{"formula": "AlN(0001), with NH2 on three in four of the top Al atoms and NH3 on the rest", "case": "reaction N-H* + Hf(OtBu)4 → N-Hf(OtBu)3* + tBuOH (Hf(OtBu)4 = tetrakis(tert-butoxo)hafnium), 1.00 nm² cell, gas at 10 Pa", "xc": "transition-state theory on r2SCAN+rVV10", "remark": "this method missed its lab check on sticking probabilities; crowded by its periodic images; the polar slab has an unscreened field", "Arrhenius activation energy of the reaction from the adsorbed state (250 °C) [eV]": 1.04, "log10 of the prefactor of the reaction from the adsorbed state in s⁻¹ (250 °C)": 8.1, "log10 of the rate constant of the reaction from the adsorbed state in s⁻¹ (250 °C)": -1.9, "log10 of the reaction probability per collision (250 °C)": -11.3}
{"formula": "bare W(110) surface", "case": "reaction Hf(NMe2)4 → C8H23HfN4* + H* (by C-H scission; Hf(NMe2)4 = tetrakis(dimethylamido)hafnium) at a full inhibitor layer of (dimethylamino)trimethylsilane (bound by SiMe3(NMe2) → SiC5H14N* + ½ H2; 2.0 per nm²), less one molecule per cell,, 1.48 nm² cell, gas at 10 Pa", "xc": "transition-state theory on rev-vdW-DF2//r2SCAN+rVV10", "remark": "not checked against measurements; an unconfirmed saddle; with estimated vibrations", "Arrhenius activation energy of the reaction from the adsorbed state (250 °C) [eV]": 0.30, "log10 of the rate constant of the reaction from the adsorbed state in s⁻¹ (250 °C)": 10.2, "log10 of the reverse rate constant in s⁻¹ (250 °C)": 5.6, "log10 of the reaction probability per collision (250 °C)": 0.0}
{"formula": "Si0.5Ge0.5(100)-(2×1), with one H on each dimer atom", "case": "reaction Ge-H* + Hf(NMe2)4 → Ge-Hf(NMe2)3* + HNMe2 (Hf(NMe2)4 = tetrakis(dimethylamido)hafnium), 1.22 nm² cell, gas at 10 Pa", "xc": "transition-state theory on HSE06-D3(BJ)//r2SCAN+rVV10", "remark": "r2SCAN+rVV10 missed its lab check on sticking probabilities; one random arrangement of the alloy", "Arrhenius activation energy of the reaction from the adsorbed state (250 °C) [eV]": 0.33, "log10 of the rate constant of the reaction from the adsorbed state in s⁻¹ (250 °C)": 9.4, "log10 of the reverse rate constant in s⁻¹ (250 °C)": 9.0, "log10 of the reaction probability per collision (250 °C)": -2.5}
{"formula": "methylated amorphous SiO2 as a model for SiOCH, with 2.8 Si–CH3 nm⁻² and 1.4 OH nm⁻²", "case": "reaction Ru(tmm)(CO)3 → Ru(tmm)(CO)2* + CO (Ru(tmm)(CO)3 = tricarbonyl(trimethylenemethane)ruthenium) at a full inhibitor layer of (dimethylamino)trimethylsilane (bound by SiMe3(NMe2) + H* → SiC3H9* + C2H7N; 0.7 per nm²), 1.45 nm² cell, gas at 10 Pa", "xc": "transition-state theory on rev-vdW-DF2//r2SCAN+rVV10", "remark": "not checked against measurements; one patch of a glass that a learned potential made; the slab may have a lower form; with estimated vibrations", "Arrhenius activation energy of the reaction from the adsorbed state (250 °C) [eV]": 1.89, "log10 of the rate constant of the reaction from the adsorbed state in s⁻¹ (250 °C)": -5.1, "log10 of the reverse rate constant in s⁻¹ (250 °C)": 11.0, "Arrhenius activation energy of desorption of the gaseous product (250 °C) [eV]": 0.16, "log10 of the rate constant of desorption of the gaseous product in s⁻¹ (250 °C)": 12.4, "log10 of the reaction probability per collision (250 °C)": -19.1}